[r2SCAN] tetragonal Ti₄CBi₂ in I4/mmm: elastic stiffness constant C11 = 155 GPa, elastic stiffness constant C12 = 71.0 GPa, elastic stiffness constant C13 = 28.6 GPa, elastic stiffness constant C33 = 192 GPa, elastic stiffness constant C44 = 25.0 GPa, elastic stiffness constant C66 = 45.5 GPa
[r2SCAN] CrPt6Cu in Fm-3m: elastic stiffness constant C11 = 329 GPa, elastic stiffness constant C12 = 196 GPa, elastic stiffness constant C44 = 110 GPa